crystal & case & theory & remark & areal density of contacts from the film's Sc to the electrode's Mo [per nm²] & shortest length of contacts from the film's Sc to the electrode's Mo [Å] & mean length of contacts from the film's Sc to the electrode's Mo [Å] \\
\hline
shorted capacitor of wurtzite Al0.67Sc0.33N (0001) on Mo(110) and under Al(111) & 8 cation planes thick, ordered alloy with zigzag chains of the rarer cation, bcc Mo and fcc Al strained to fit the film, abrupt single-domain model, polarized away from the top interface, at the interface that the polarization points toward & r2SCAN+rVV10 & not checked against measurements; an electrode reconstructed & 16.9 & 2.77 & 3.47 \\